DFT results

- NiAs-type chromium antimonide(101̄0) surface (P6₃/mmc), slab thickness = 13.7 Å: SevenNet-l3i5 (machine-learned potential) γ_surf 0.95 J/m²
- zinc blende aluminum phosphide(110) surface (F4̄3m), slab thickness = 9.6 Å: PBE+D3 (remark: doubtful: it includes the strain energy of another functional's geometry) γ_surf 1.17 J/m²
- orthorhombic ZrNb₂CN₂(010) surface (Immm), slab thickness = 4.5 Å: MACE-MPA-0 (machine-learned potential) γ_surf 1.60 J/m²
- orthorhombic WMo₂Si₆(001) surface (C222), slab thickness = 13.2 Å: optB88-vdW (remark: doubtful: it includes the strain energy of another functional's geometry) γ_surf 2.04 J/m²